DFT results

We ran strained cells' stresses (r2SCAN+rVV10) on ZnICl (space group P4_2/nmc, No. 137) (temperature: 300, bands: hse06, carriers: holes, doping: 19) and found that its P-wave modulus (AMSET input) is 27 GPa.
We ran r2SCAN on SrBiO2Cl (space group Cmcm, No. 63) and found that its mass per unit volume is 6.03 g cm⁻³, its formation energy ΔEcp relative to the most competing phases is -53 meV per atom and its atomization energy per atom is 4.44 eV/atom.
When Pd2Be11 (space group R3m, No. 160) is calculated with r2SCAN, the theoretical electronic band gap is 0.00 eV.
We ran r2SCAN on BaGe2 (barium digermanide) (space group P-3m1, No. 164) and found that its magnetization M is 0.00 μB/atom.